tetragonal CaNiGeSi$_2$ [I4mm, No. 107] was studied in r²SCAN, where its magnitude of the Ni quadrupole coupling constant equals 6.24 MHz, its highest NQR transition frequency for Ni equals 3.12 MHz, its EFG tensor eigenvalue V$_{zz}$ for Ge equals -7.55 ×10²¹ V/m², its Ge-site field-gradient asymmetry parameter equals 0.00, its magnitude of the Ge quadrupole coupling constant equals 35.8 MHz and its highest NQR transition frequency for Ge equals 5.96 MHz.